First-principles data

Q: What does r²SCAN give for Cr on Al's site in alpha-Al2O3 (R-3c) (in its lowest form at each charge) (remark: not checked against measurements)?
A: The V_rel (q = +1, EF = VBM) is 2.2 Å3 and the V_rel (q = +1, EF = CBM) is 10.2 Å3.

Q: What does transition-state theory on r²SCAN+rVV10 give for the reaction [C5H7O2]* + Zr(NMe2)4 → NMe2* + [C5H7O2]Zr(NMe2)3* (Zr(NMe2)4 = tetrakis(dimethylamido)zirconium) at a full inhibitor layer of acetylacetone (enol) (bound by Hacac → C5H7O2* + ½ H2; 2.7 per nm²) on bare Cu(111) surface (1.48 nm² cell, gas at 10 Pa) (remark: not checked against measurements; a product has no bond to the surface, and might desorb; from a constrained structure, not a true saddle; the product can fall back, so it assumes a further step that takes 1 s; with estimated vibrations)?
A: The lg(r_net / s⁻¹) per site, competing pathways excluded, T = 150 °C is -2.1, the lg(r_net / s⁻¹) per site, competing pathways excluded, T = 250 °C is -2.9 and the lg(r_net / s⁻¹) per site, competing pathways excluded, T = 350 °C is -4.1.

Q: What does PBEsol ΔSCF on r²SCAN+rVV10 geometries give for a C atom (in C7H11HfN; bonded to 3 H and N; one of 2 alike) of the adsorbed product of the step O-Hf(C5H5)(NMe2)2* + H → O-Hf(C5H5)(NMe2)* + HNMe2 (earlier: HfCp(NMe2)3 binds at O-H and loses NMe2 as HNMe2) on α-cristobalite SiO2(101) with 4.9 single silanols per nm² (coverage 0.61 per nm²) (remark: its lab check passed, but had no case like this; the product may have lower forms)?
A: The carbon 1s ionisation energy referred to the adsorbate-free surface's vacuum level after calibration against a single measured line is 290.42 eV.

Q: What does r²SCAN+rVV10 give for a surface Si atom (bonded to 4 Ti and 2 Si, and to Al of the adsorbate; 0.1 Å below the adsorbate-free surface's top heavy atom) beside intact adsorbed AlMe2Cl on clean (001) face of TiSi2 in the C54 structure (coverage 0.64 per nm²) (remark: the thin slab distorts; the surface is metastable, as it has a lower form; at best metastable, as a reacted form is lower)?
A: The shortest Si-Ti bond distance is 2.49 Å, the longest Si–Ti bond length is 2.82 Å, the shortest Si–Si bond length is 2.55 Å, the d_max(Si–Si) is 2.62 Å and the Si–Al(ads) bond length is 2.45 Å.